The band of the Mo-O stretch of O bonded to Mo (one mode per cell) at the reacting site after the step O-MoOCl3* + H2S → O-MoOCl2(SH)* + HCl (earlier: MoOCl4 binds at O-H and loses Cl as HCl) on hydroxylated (101) face of α-cristobalite SiO2 with 4.9 OH nm⁻² present as single silanols (1.6 nm² surface cell) was studied in r²SCAN+rVV10 (remark: such values missed their lab check in r2SCAN+rVV10; the product may have lower forms), where its harmonic wavenumber equals 1044 1/cm and its harmonic wavenumber after deuteration (H → D) equals 1044 1/cm.
A phosphorus dopant on a silicon site next to a boron dopant on a silicon site in β-trisilicon tetranitride in P6_3/m, no. 176 (charge +1, C1 symmetry, local vibrational mode: the 2nd highest of 2 found about its light atoms, in a phonon gap) was studied in r²SCAN (remark: its lab check passed, but had no case like this; the defect has a further local mode, which wasn't calculated; may lie within the host's longitudinal optical band), where its harmonic wavenumber equals 762 1/cm, its harmonic wavenumber for a supercell of 84 lattice sites with single-k-point sampling equals 762 1/cm, its harmonic wavenumber ν̃ after ¹¹B → ¹⁰B isotope substitution of the defect boron atom equals 765 1/cm and its harmonic vibrational frequency with one ¹⁴N atom 1.65 Å from the defect's P replaced by ¹⁵N equals 755 1/cm.
Within PBEsol at r²SCAN's lattice, a gallium dopant on a hafnium site next to a carbon dopant on an oxygen site in ordered Hf0.5Zr0.5O2 in Pc, no. 7 (polar orthorhombic phase, Hf and Zr in alternate (001) planes, charge +1, at a 4-fold site of O, C1 symmetry, local vibrational mode: the highest of 2) (remark: its lab check passed, but had no case like this) is found to have a harmonic wavenumber of 940 1/cm.
Interstitial H next to interstitial H in alpha-SnO in P4/nmm (charge 0, C4v symmetry, local vibrational mode: the 2nd highest of 3, mainly a rattling of the whole H2 molecule) was studied in RPBE at r²SCAN's lattice (remark: rough, as the stretch pulls hard on its neighbours), where its harmonic wavenumber equals 858 1/cm.
Within HSE06 at r²SCAN's lattice, a vacant yttrium site next to a nitrogen dopant on an oxygen site in cubic yttrium(III) oxide in Ia-3, no. 206 (charge +4, C1 symmetry, local vibrational mode: the highest of 6, mainly a stretch of O-N) (remark: its lab check passed, but had no case like this) is found to have a harmonic wavenumber of 1535 1/cm.
The band of the bend of SiH bonded to three Si (8 modes per cell) beside the reacting site before the step GaCl3(g) → GaCl2* + Cl* (at two bonded surface atoms (bare Si and bare Si)) on H/Si(110) (H-capped everywhere but the reacting site) (1.3 nm² surface cell) was studied in r²SCAN+rVV10, where its harmonic freq. (intensity-weighted avg.) equals 627 1/cm and its harmonic wavenumber after deuteration (H → D) equals 469 1/cm.
A nitrogen dopant on an oxygen site next to a nitrogen dopant on an oxygen site in ferroelectric orthorhombic hafnium dioxide (charge +1, at a 3-fold site of O, C1 symmetry, local vibrational mode: the only one, mainly a stretch of N-N) was studied in RPBE at r²SCAN's lattice (remark: its lab check passed, but had no case like this), where its harmonic wavenumber equals 1069 1/cm.
Within HSE06 at r²SCAN's lattice, a selenium dopant on an arsenic site next to a carbon dopant on an arsenic site in zinc blende gallium monoarsenide (charge 0, Cs symmetry, local vibrational mode: the 3rd highest of 3, mainly a stretch of Ga-C) is found to have a harmonic wavenumber for a supercell of 64 lattice sites with single-k-point sampling of 557 1/cm.
Be on In's site next to a vacancy of P in zinc-blende InP in F-43m (charge 0, Cs symmetry, local vibrational mode: the 2nd highest of 9) was studied in HSE06 at r²SCAN's lattice, where its harmonic wavenumber for a supercell of 64 lattice sites with single-k-point sampling equals 559 1/cm.
Within r²SCAN, a silicon dopant on a lanthanum site next to a nitrogen dopant on an oxygen site in A-lanthanum(III) oxide (charge +3, at a 4-fold site of O, C1 symmetry, local vibrational mode: the 4th highest of 5) (remark: its lab check passed, but had no case like this) is found to have a harmonic wavenumber of 837 1/cm and a harmonic wavenumber for ²⁸Si → ³⁰Si isotopic substitution at the Si atom of the defect of 831 1/cm.
The band of the rock of CH3 bonded to three Mo (the higher in wavenumber of 2 such; one mode per cell) at the reacting site after the step OMe* → O* + CH3* (earlier: OMe is adsorbed alone) on uncovered (110) face of molybdenum (1.1 nm² surface cell) was studied in rev-vdW-DF2 (remark: such values missed their lab check in r2SCAN+rVV10; the product may have lower forms), where its harmonic wavenumber equals 646 1/cm.
Within GGA-PBEsol, the band of the antisymmetric N-H stretch of NH2 bonded to N and Rh (one mode per cell) at the reacting site after the step N2H4 → NHNH2* + H* (N2H4 dissociates at a bond to H) on uncovered (111) face of rhodium (1.0 nm² surface cell) (remark: such values missed their lab check in r2SCAN+rVV10; the product may have lower forms) is found to have a harmonic wavenumber of 3370 1/cm.
Within GGA-PBEsol, the band of the bend of OH bonded to Ga and Hf (the lower in wavenumber of 2 such; one mode per cell) at the reacting site after the step O-HfCl3* + H2O → O-HfCl2(OH)* + HCl (earlier: HfCl4 binds at O-H and loses Cl as HCl) on amorphous InGaZnO4 with a surface OH density of 6.9 nm⁻² (1.2 nm² surface cell) (remark: such values missed their lab check in r2SCAN+rVV10; one small patch, and a learned potential made the glass; other bonds also changed, which the equation doesn't show; the product may have lower forms) is found to have a harmonic wavenumber of 739 1/cm.
Within GGA-PBEsol, the band of the rock of CH3 bonded to C (mixed with the wag of CH2 bonded to C and Zn; the 2nd highest in wavenumber of 4 such; one mode per cell) at the reacting site after the step ZnEt2 → ZnEt* + Et* on bare Ru(0001) (1.0 nm² cell) (remark: such values missed their lab check in r2SCAN+rVV10; the product may have lower forms) is found to have a harmonic wavenumber of 1098 1/cm.
The band of the antisymmetric Hf-O stretch of O bonded to two Al and Hf (mixed with the skeletal bend at Al bonded to six O; the higher in wavenumber of 2 such; one mode per cell) at the reacting site after the step O-H* + (O)2HfCl2* → (O)3HfCl* + HCl (earlier: HfCl4 binds at O-H and loses Cl as HCl, then the grafted group loses Cl as HCl to another O-H) on hydroxylated α-Al2O3(0001), with 15.3 bridging OH per nm² (1.4 nm² cell) was studied in rev-vdW-DF2 (remark: such values missed their lab check in r2SCAN+rVV10; the product may have lower forms; less sure, as it couples to atoms that were held), where its harmonic wavenumber equals 775 1/cm.
Within r²SCAN+rVV10, the band of the wag of SH2 bonded to Zn (mixed with the rock of SH2 bonded to Zn; the higher in wavenumber of 2 such; 2 modes per cell) at the reacting site before the step S-H* + MoO2Cl2 → S-MoO2Cl* + HCl on zinc-blende ZnS(110) slab bearing two intact H2S, one SH and one H for every three surface Zn atoms (1.2 nm² surface cell) is found to have a harmonic freq. (intensity-weighted avg.) of 637 1/cm and a harmonic wavenumber after deuteration (H → D) of 459 1/cm.
Within PBEsol at r²SCAN's lattice, a vacant germanium site next to a phosphorus dopant on a germanium site in alpha-quartz germanium oxide (charge -1, C1 symmetry, local vibrational mode: the highest of 6 found about its light atoms, mainly a stretch of O-P) (remark: its lab check passed, but had no case like this; further local modes may be missing) is found to have a harmonic wavenumber of 1256 1/cm.
The band of the antisymmetric N-C stretch of CH3 bonded to N (3 modes per cell) at the reacting site after the step O-H* + Hf(NMe2)4 → O-Hf(NMe2)3* + HNMe2 on hydroxylated MgO(111) at a bridging-OH coverage of 13.1 per nm² (0.9 nm² surface cell) was studied in GGA-PBEsol (remark: such values missed their lab check in r2SCAN+rVV10; the product may have lower forms), where its harmonic freq. (intensity-weighted avg.) equals 1166 1/cm.
Within r²SCAN, an aluminum dopant on an indium site in c-indium sesquioxide (charge +1, C2 symmetry, local vibrational mode: the highest of 2, mostly of atoms other than the defect's Al, in a phonon gap) (remark: its lab check passed, but had no case like this; may lie within the host's longitudinal optical band) is found to have a harmonic wavenumber of 273 1/cm.
Within GGA-PBEsol, the band of the O-H stretch of hydrogen-bonded OH bonded to Al (one mode per cell) at the reacting site after the step O-H* + SiMe3(NMe2) → O-SiMe3* + HNMe2 on AlN(10-10) slab with a single H adsorbed on every top-layer N and a single OH on every top-layer Al (0.9 nm² surface cell) (remark: the product may have lower forms) is found to have a harmonic wavenumber of 3505 1/cm.
A vacant zinc site next to a sulfur dopant on an oxygen site in wurtzite zinc monoxide (charge -2, Cs symmetry, local vibrational mode: the highest of 4 found about its light atoms, in a phonon gap) was studied in HSE06 at r²SCAN's lattice (remark: its lab check passed, but had no case like this), where its harmonic wavenumber equals 353 1/cm.
Within r²SCAN, Be on Si's site next to interstitial O in 4H-SiC in P63mc (4H polytype, charge -1, Cs symmetry, local vibrational mode: the 3rd highest of 4, in a phonon gap) (remark: its lab check passed, but had no case like this) is found to have a harmonic wavenumber of 710 1/cm and a harmonic frequency ω with the defect oxygen atom labeled as ¹⁸O instead of ¹⁶O of 708 1/cm.
A vacant arsenic site next to a beryllium dopant on an aluminum site in zinc blende aluminium arsenide in F-43m, no. 216 (charge +2, C3v symmetry, local vibrational mode: the highest of 2 found about its light atoms, 2-fold degenerate) was studied in HSE06 at r²SCAN's lattice, where its harmonic wavenumber for a supercell of 64 lattice sites with single-k-point sampling equals 566 1/cm.
The band of the Ge-H stretch of GeH bonded to three Ge (4 modes per cell) at the reacting site after the step S-H* + HfCl4 → S-HfCl3* + HCl on Ge(100)-(2×1), with one SH and one H on each dimer, and every SH on the same side of the row (1.3 nm² cell) was studied in rev-vdW-DF2 (remark: the product may have lower forms), where its harmonic freq. (intensity-weighted avg.) equals 2008 1/cm.
Si on As's site next to interstitial H in cubic BAs in F-43m (charge 0, Cs symmetry, local vibrational mode: the 3rd highest of 9) was studied in r²SCAN, where its harmonic wavenumber equals 800 1/cm, its harmonic wavenumber for a supercell of 64 lattice sites with single-k-point sampling equals 793 1/cm and its harmonic wavenumber for ²⁸Si → ³⁰Si isotopic substitution at the Si atom of the defect equals 795 1/cm.
Within PBEsol at r²SCAN's lattice, a silicon dopant on a gallium site next to a silicon dopant on a gallium site in zinc blende gallium monophosphide (charge 0, Cs symmetry, local vibrational mode: the highest of 6, shared by the defect's Si and Si) (remark: the structure may be metastable in r2SCAN) is found to have a harmonic wavenumber for a supercell of 64 lattice sites with single-k-point sampling of 500 1/cm.
Within r²SCAN+rVV10, the band of the Si-Cl stretch of Cl bonded to Si (4 modes per cell) on dimerized 2×1 (100) surface of Si0.5Ge0.5 with one chlorine atom chemisorbed on each dimer atom (1.2 nm² surface cell) (remark: one random arrangement of the alloy) is found to have a harmonic freq. (intensity-weighted avg.) of 567 1/cm.